Simulation summary

Crystal	Space group	System	Method	Remark	Result
rhombohedral LaNi₂O₆Ta	R3	-	PBEsol	-	computed minimum direct energy gap 1.118 eV
tetragonal Ag₂Cu₅	I4/mmm	started as I4/mmm	PBEsol	-	average volume per atom 12.9 Å3/atom
tetragonal In₂LaPdSi	I4mm	+5.4% shear strain between [001] and [100]	MVS	-	density of electronic states g(E) within roughly 0.2 eV on either side of the Fermi level 0.277 states/eV per atom
trigonal Se₁₀Sn₃V₂	P3̄m1	at 4 GPa	r2SCAN	-	density of electronic states g(E) within roughly 0.4 eV on either side of the Fermi level 0.372 states/eV per atom; degree of spin polarisation around EF 72.87 %; largest atomic spin magnetic moment 1.567 μ_B
orthorhombic BeHgTe₅Zn₃	Imm2	-	r2SCAN	-	me* 0.12 mₑ
Nb2WCo4Pt	Pmmm	-	PET-OMat-S (machine-learned potential)	-	ΔHf -0.12 eV per atom
HfSc3Zn2Al6	R3m	-	r2SCAN	-	density of electronic states g(E) within roughly 0.4 eV on either side of the Fermi level 0.587 states/eV per atom
trigonal InMg₂Y₃	P3̄m1	-	r2SCAN	-	computed band gap 0.00 eV
monoclinic CoCrLi₂O₄	C2/m	+1% uniaxial strain along [001]	HSE06	-	largest atomic spin magnetic moment 2.820 μ_B
trigonal CoNiSb₄V₂	P3̄m1	-1.5% biaxial strain in the (0001) plane	PET-OMAD-S (machine-learned potential)	-	average volume per atom 17.5 Å3/atom
Pd8Se7S	P1	at 1.5 GPa	r2SCAN	-	lattice parameter a 6.695 Å; unit-cell edge length b 6.739 Å; c-axis length 6.893 Å; mass density 7.669 g cm⁻³; mean distance to the closest neighbouring atom 2.410 Å; shortest Pd–neighbor distance in the first coordination shell 2.334 Å
face-centered cubic Ar	-	-	LDA	doubtful	hole effective mass (harmonic mean over directions) 3.368 mₑ